Simulation summary

Q: What does optB88-vdW//rev-vdW-DF2 give for an adlayer of atomic C on Al-terminated Ni2Al3(10-11) (1.21 nm² cell) (remark: not checked against measurements; the surface itself rearranges)?
A: The average formation energy per adsorbate at a coverage of 9.9 nm⁻², relative to gas-phase CH4 and H2 is 1.82 eV and the average formation energy per adsorbate at a coverage of 12.4 nm⁻², relative to gas-phase CH4 and H2 is 2.10 eV.

Task: estimate the HSE06-D3(BJ)//r²SCAN+rVV10 result for the ligand transfer F* + SiCl4 → Cl* + SiFCl3, which hands Cl to a top Ga atom (originally bonded to 3 N and 3 F) on GaN(0001) with F at three quarters of a monolayer relative to the top Ga layer (in-plane supercell area: 1.40 nm2) (remark: not checked against measurements; the polar slab has an unscreened field).
Answer: initial-state adsorption energy E_ads (negative values indicate binding) -1.00 eV and energy of reaction from isolated reactants to desorbed products, with the surface in its most stable structure found -1.08 eV

Q: What does HSE06 give for Cd_Ge in tetragonal GeO2 (charge -1, spin 1/2, about D2h symmetry, nucleus: Ge with 6 O at 1.83 to 1.93 Å, 2.92 Å from the atom with the most spin, mean of 2 alike) (remark: the isotropic part lacks core polarization)?
A: The isotropic ⁷³Ge hyperfine constant is 11.1 MHz and the anisotropic ⁷³Ge hyperfine coupling constant b (A∥ = a + 2b) is -0.11 MHz.

Q: What does r2SCAN give for a Ga atom (neighbours O at 1.82, 1.83, 1.84 and 2.05 Å; nearest metal Ga at 3.01 Å; 2.62 Å from the defect) at an O vacancy (charge +2; the missing O was bonded to 2 Ga and 1 Zn; nearest metals Zn at 1.8 Å, Ga at 2.1 Å, Ga at 2.6 Å, Zn at 3.0 Å and Ga at 3.3 Å) in a-GaZnO (Ga:Zn = 2:1) (remark: such values missed their lab check; a learned potential made the glass)?
A: The C_Q(⁷¹Ga) is 27.2 MHz and the electric field gradient asymmetry parameter is 0.24.

Task: estimate the r2SCAN result for vacant N site near the junction of Si2N2O with the (001) surface of Si (distance from interface 1 into the Si: 0.2 Å) (remark: one site in one model; the defect moves or rebonds away from this site; the same calculation in HSE06 missed its lab check).
Answer: defect level (+1/0) above EV of silicon 0.34 eV

Task: estimate the r²SCAN+rVV10 result for the band of the umbrella of CH3 bonded to Si (one mode per cell) at the reacting site after the step SiH3CH3(g) → SiH2CH3* + H* (at the two atoms of one dimer (bare Si and bare Si)) on clean Si0.25Ge0.75(001)-2×1 (slab model with a cell area of 2.5 nm²) (remark: the product may have lower forms).
Answer: harmonic frequency 1262 cm^-1 and harmonic band position after H → D exchange 990 cm^-1

Q: What does rev-vdW-DF2 give for an ordered monolayer of the carboxylic acid C7H5F9O2 (R-COOH → RCOO* + ½ H2, R = 1H,1H,2H,2H-perfluorohexyl) on bare Rh(111) (2.3 molecules per nm², 1 per cell)?
A: The number of gauche defects in the tails is 0 per cell, the mean number of surface anchoring bonds is 2 per molecule and the average distance from the adsorbate's O to the surface Rh atoms it is bonded to is 2.08 Å.

Q: What does PBEsol give for a single layer of SnS-type SnTe (strained by +2% along zigzag and clamped along armchair, atoms relaxed from a polar structure) (remark: not checked against measurements; it has no polar well)?
A: The energy of the valence band top measured from the vacuum level above is -4.044 eV and the CBM vs. vacuum (top surface) is -3.582 eV.